With HSE06 hybrid DFT, we obtain for N on O's site next to Na on Zn's site in wurtzite ZnO [P63mc] (charge +2, spin 1, about C1 symmetry, nucleus: Zn with 3 O at 1.92 to 1.94 Å and 1 N at 2.10 Å, 2.1 Å from the atom with the most spin) (remark: the isotropic part lacks core polarization) a ⁶⁷Zn isotropic hyperfine interaction A_iso of 4.64 MHz and a Zn-67 anisotropic HFCC A_dip (A∥ = A_iso + 2A_dip) of 3.55 MHz.